PBE0-D3(BJ)/SMD//B3LYP-D4 with no outer waters run on ligand-exchange equilibrium [Si(OH)₄] + C₂H₄O₃ ⇌ [Si(C₂H₂O₃)(OH)₂(H₂O)] + H₂O in water, ligand, in any protonation state: glycolate (remark: not checked against measurements, and ωB97M-V/SMD's mean absolute error on binding constants is 8.1 log units) finished: logarithm of the equilibrium constant (log_10 K) at 25 °C = -4.7
HSE run on an O vacancy in a stack of monoclinic HfO2(010) between TiN(001) electrodes, 9.4 Å from the electrode's outer plane at interface 2, in the monoclinic HfO2, at a site bonded to 4 Hf, 9.4×10¹³ per cm² (remark: one site in one model; not checked against measurements) finished: defect formation energy for electrons exchanged with the electrode Fermi level, with respect to O₂ molecules = 6.51 eV, scavenging reaction energy, this site's O to an inner N site of the electrode with the N pushed interface-ward or into the interface, negative if favorable = 6.88 eV, scavenging energy for moving this site's O into an existing N vacancy in the electrode (negative = favourable) = 2.50 eV, segregation energy of this site's O to the nearer interface (negative = segregation favored) = 0.72 eV
r2SCAN+rVV10 run on Os_Mo in free-standing monolayer 2H-MoS₂ (remark: such values missed their lab check) finished: transition level ε(+2/+1) measured from the VBM = -0.02 eV, transition level ε(+2/+1) measured down from the CBM = 1.78 eV, (+2/+1) charge transition level relative to the vacuum level = -6.18 eV, transition level ε(+1/0) measured from the VBM = 0.83 eV, transition level ε(+1/0) measured down from the CBM = 0.94 eV, (+1/0) charge transition level relative to the vacuum level = -5.33 eV
DD-PBE0 on HSE06 geometries run on bixbyite indium sesquioxide, (N_O–N_O) defect complex, charge +1, spin 1/2, about C2 symmetry, nucleus: In with 4 O at 2.12 to 2.16 Å and 2 N at 2.22 Å, 2.22 Å from the atom with the most spin finished: quadrupolar coupling constant CQ of ¹¹⁵In = -87.1 MHz, atomic spin population (Voronoi partitioning) = 0.017 electrons